Calculated properties

Crystal  Space group  Case  Theory  Remark  Result
rhombohedral UCo₃  R3̄m  under biaxial strain of +1.5% in the (0001) plane  DFT (PBEsol)  -  density of electronic states g(E) within roughly 0.4 eV on either side of the Fermi level 1.663 states/eV per atom; E(ε) − E(0) 7.634 meV/atom; direction-averaged in-plane stress σ_ip (positive for tension) 6.312 GPa
orthorhombic MoIr₃  Cmcm  -  HISS  -  density of electronic states g(E) within roughly 0.4 eV on either side of the Fermi level 0.448 states/eV per atom
SrPd4O8  R-3m  -1.5% biaxial strain in the (0001) plane  r2SCAN meta-GGA  doubtful: the average over energy may be far from the value at the Fermi level itself, and can even change the other way  density of electronic states g(E) within roughly 0.4 eV on either side of the Fermi level 0.813 states/eV per atom
trigonal Ba₃FeSn₂O₉  P3̄m1  P = 5 GPa  DFT (PBEsol)  -  density of electronic states g(E) within roughly 0.4 eV on either side of the Fermi level 0.155 states/eV per atom; degree of spin polarisation around E_F 17.27 %; maximum local spin moment 3.011 μ_B
orthorhombic TaSe₅  Cmcm  -  HSEsol  -  density of electronic states g(E) within roughly 0.4 eV on either side of the Fermi level 0.266 states/eV per atom
hexagonal Hf₂RuAl₃  P6₃/mmc  uniaxial strain ∥ [112̄0]: +2.4%  DFT (PBEsol)  -  density of electronic states g(E) within roughly 0.4 eV on either side of the Fermi level 0.766 states/eV per atom; E(ε) − E(0) 5.623 meV/atom; tension-positive uniaxial stress 4.566 GPa
Ag9Al5In  R3  -  BLYP  doubtful  density of electronic states g(E) within roughly 0.4 eV on either side of the Fermi level 0.264 states/eV per atom
Fe3Au8  C2/m  spins ferromagnetic  mBEEF  doubtful: the average over energy may be far from the value at the Fermi level itself, and can even change the other way  density of electronic states g(E) within roughly 0.4 eV on either side of the Fermi level 0.522 states/eV per atom
tetragonal Sc₄Ru₃Pd  P4/mmm  -  revTPSS  -  density of electronic states g(E) within roughly 0.4 eV on either side of the Fermi level 0.607 states/eV per atom
monoclinic Nb₂MnSe₄  C2/m  antiferromagnetic order between adjacent (110) planes  DFT (PBEsol)  -  density of electronic states g(E) within roughly 0.4 eV on either side of the Fermi level 0.481 states/eV per atom; maximum local spin moment 3.631 μ_B; energy difference ΔE with respect to the ferromagnetically initialised state -34.62 meV per Mn atom
trigonal VPt₂S₂Se₄  P3̄m1  antiferromagnetic order between adjacent (0001) planes  TM  -  density of electronic states g(E) within roughly 0.4 eV on either side of the Fermi level 0.448 states/eV per atom; maximum local spin moment 1.481 μ_B
tetragonal CuCr₂S₄  I4₁/amd  under biaxial strain of +1% in the (001) plane  optB88-vdW  -  density of electronic states g(E) within roughly 0.4 eV on either side of the Fermi level 0.416 states/eV per atom; degree of spin polarisation around E_F 79.62 %; maximum local spin moment 2.749 μ_B
rhombohedral Sc₄Co₂PdZn  R3̄m  FM  DFT (PBEsol)  -  density of electronic states g(E) within roughly 0.4 eV on either side of the Fermi level 0.679 states/eV per atom; maximum local spin moment 0.011 μ_B; degree of spin polarisation around E_F 0.79 %
trigonal NbW₃S₃Se₅  P3m1  P = 1 GPa  OFR2  -  density of electronic states g(E) within roughly 0.4 eV on either side of the Fermi level 0.229 states/eV per atom
La2Ag3Al  Fmmm  +6.75% shear strain between [001] and [010]  r²SCAN+rVV10  -  density of electronic states g(E) within roughly 0.4 eV on either side of the Fermi level 0.710 states/eV per atom; E(ε) − E(0) 10.09 meV/atom; shear stress component 1.996 GPa
orthorhombic UReB₄  Cmmm  -  r2SCAN meta-GGA  -  density of electronic states g(E) within roughly 0.4 eV on either side of the Fermi level 0.633 states/eV per atom
hexagonal YNi₄B  P6/mmm  under biaxial strain of +1% in the (0001) plane  DFT (PBEsol)  -  density of electronic states g(E) within roughly 0.4 eV on either side of the Fermi level 0.593 states/eV per atom; E(ε) − E(0) 2.179 meV/atom; direction-averaged in-plane stress σ_ip (positive for tension) 3.043 GPa
monoclinic Sr₂YScAg₄Zn₄  C2/m  [001], [010] shear strain component = +1.12%  r²SCAN+SOC  -  density of electronic states g(E) within roughly 0.4 eV on either side of the Fermi level 0.709 states/eV per atom
triclinic CoRh₃Bi₄P₄  P1  under biaxial strain of -3% in the (100) plane  MGGAC  doubtful: the average over energy may be far from the value at the Fermi level itself, and can even change the other way  density of electronic states g(E) within roughly 0.4 eV on either side of the Fermi level 0.179 states/eV per atom
TiWAl10  P312  +1.5% biaxial strain in the (0001) plane  HSE06 hybrid DFT  -  density of electronic states g(E) within roughly 0.4 eV on either side of the Fermi level 0.287 states/eV per atom; degree of spin polarisation around E_F -34.83 %
orthorhombic Co₄SiGe  Pmn2₁  -  r2SCAN meta-GGA  -  density of electronic states g(E) within roughly 0.4 eV on either side of the Fermi level 0.717 states/eV per atom; degree of spin polarisation around E_F -39.05 %; maximum local spin moment 1.133 μ_B
cubic TiTa₂Mo  Fm3̄m  -  DFT (PBEsol)  -  density of electronic states g(E) within roughly 0.4 eV on either side of the Fermi level 1.353 states/eV per atom
orthorhombic Y₄IrTe₃  Cmmm  atomic ordering with P2/m symmetry  DFT (PBEsol)  doubtful: a label or description may not fit the structure that was computed  density of electronic states g(E) within roughly 0.4 eV on either side of the Fermi level 0.613 states/eV per atom; configurational energy (Cmmm ordering taken as zero) 0.001 meV/atom
orthorhombic Hf₄Ni₄BiSb₃  Fmm2  -  SCAN+rVV10  -  density of electronic states g(E) within roughly 0.4 eV on either side of the Fermi level 0.566 states/eV per atom
tetragonal Mg₂GdCu  I4/mmm  -  HSE06 hybrid DFT  -  density of electronic states g(E) within roughly 0.4 eV on either side of the Fermi level 0.428 states/eV per atom; VRH shear modulus G 15.14 GPa; VRH-averaged elastic modulus E 40.90 GPa; largest normal-mode wavenumber at the simulation cell's Brillouin-zone center 242.3 cm⁻¹; maximum local spin moment 7.394 μ_B; Poisson's ratio (Hill) 0.351
orthorhombic VCoSi  Pnma  under biaxial strain of +2% in the (010) plane  DFT (PBEsol)  -  density of electronic states g(E) within roughly 0.4 eV on either side of the Fermi level 0.751 states/eV per atom; E(ε) − E(0) 8.387 meV/atom; direction-averaged in-plane stress σ_ip (positive for tension) 5.587 GPa
orthorhombic Fe₂Co₂Pd₄As₃P  Fmm2  [010], [001] shear strain component = +1.2%  BEEF-vdW  -  density of electronic states g(E) within roughly 0.4 eV on either side of the Fermi level 0.825 states/eV per atom
monoclinic Mo₂Re₂S₇Te  Pm  -  r²SCAN+D3(BJ)  -  density of electronic states g(E) within roughly 0.4 eV on either side of the Fermi level 0.489 states/eV per atom; VRH shear modulus G 33.26 GPa; VRH-averaged elastic modulus E 81.41 GPa; Poisson's ratio (Hill) 0.224
rhombohedral LiRuO₃  R3̄c  -  DFT (PBEsol)  -  density of electronic states g(E) within roughly 0.4 eV on either side of the Fermi level 0.615 states/eV per atom
cubic MgCr₅Se₈  F4̄3m  -  MVS  -  density of electronic states g(E) within roughly 0.4 eV on either side of the Fermi level 0.290 states/eV per atom; degree of spin polarisation around E_F 99.96 %; maximum local spin moment 3.722 μ_B
monoclinic CrZn₆Ga₆  C2/m  -  DFT (PBEsol)  -  density of electronic states g(E) within roughly 0.4 eV on either side of the Fermi level 0.412 states/eV per atom; degree of spin polarisation around E_F -7.93 %; maximum local spin moment 2.232 μ_B
hexagonal ScTi₃N₄  P6₃/mmc  -  r2SCAN meta-GGA  -  density of electronic states g(E) within roughly 0.4 eV on either side of the Fermi level 0.364 states/eV per atom; VRH shear modulus G 184.6 GPa; VRH-averaged elastic modulus E 451.4 GPa; single-crystal elastic constant C11 520.5 GPa; single-crystal elastic constant C12 142.0 GPa; single-crystal elastic constant C13 145.7 GPa